With HSE06 hybrid DFT, we obtain for Li substituting for Mg in Mg2AuAg (Fm-3m) (1 in 16) (remark: doubtful: it includes the strain energy of another functional's geometry) a substitution energy of 0.09 eV. Calculations on Pd5SnTe2 (I4/mmm) with optB88-vdW (remark: doubtful: it includes the strain energy of another functional's geometry) yield a formation energy of -0.25 eV/atom. With PET-MAD-S 1.6 (machine-learned potential), we obtain for a neutral Al interstitial in Sc2Ga5Al (Pbam) (32-atom cell, from the pure elements) a formation energy of 1.54 eV. With r²SCAN+rVV10, we obtain for a (110)-oriented cubic Cs2NaFeCl6 surface (film thickness 14.5 Å) an electron affinity of 5.44 eV. Calculations on Sc3Zr3MnSb2 (P-62m) with optB88-vdW yield a density of states within about 0.4 eV of the Fermi level of 1.109 states/eV per atom, a spin polarisation near the Fermi level of 12.78 % and a largest spin moment on one atom of 1.490 μB. Calculations on the (001) surface of TiSnS4 (P21/c) (12.2 Å film) with HISS yield a calculated band gap of 0.88 eV. With mBEEF, we obtain for Ca2MgPd2 (Immm) a calculated band gap of 0.00 eV. Calculations on a Nb atom occupying a Hf lattice site (Nb_Hf) in HfTe3 (P2_1/m) (1 of 8 replaced) with r²SCAN+D3(BJ) (remark: doubtful) yield a substitution energy of 1.16 eV. Calculations on a Cl atom occupying a S lattice site (Cl_S) in CdZn3S2Te2 (P-4m2) (1 of 8 replaced) with r2SCAN meta-GGA yield a substitution energy of 1.34 eV. Calculations on a neutral C vacancy (site 2 of 5) in Ti3TaWC5 (R3m) (40-atom cell, from the pure elements) with PET-OMat-S (machine-learned potential) yield a formation energy of 0.63 eV. With DFT-LDA, we obtain for the (110) surface of Zr2CoGa (P21/m) (9.1 Å film) a density of states within about 0.2 eV of the Fermi level of 1.059 states/eV per atom. Calculations on a Cl atom occupying a Se lattice site (Cl_Se) (site 3 of 3) in a sheet of ordered ZrS0.5Se1.5 (1 of 18 replaced) with r2SCAN meta-GGA yield a lattice constant a of 3.766 Å, a lattice constant b of 6.524 Å, a height between the outermost atoms of 3.227 Å, a mean distance from the doped site to its 3 nearest neighbours of 2.737 Å and a change in area per atom of -0.713 %. With TM, we obtain for a vanadium atom occupying an Al lattice site (4-fold site) in rhombohedral Al4C3 (1 of 36 replaced) a net spin moment of the cell of 2 μB and a largest spin moment on one atom of 1.438 μB. With DFT (PBEsol), we obtain for a (110)-oriented NaSrAs surface (F-43m) (film thickness 12.6 Å) a calculated smallest direct gap of 0.948 eV. Calculations on Zn substituting for V in C15 TaV2 (Fd-3m) (1 in 16) with r²SCAN+SOC yield a density of states within about 0.4 eV of the Fermi level of 0.896 states/eV per atom. Calculations on a slab cut parallel to the (101) plane of Mg5Y (~13 Å slab cut parallel to the {301} planes of the tetragonal parent structure) with MGGAC yield a density of states within about 0.2 eV of the Fermi level of 0.633 states/eV per atom.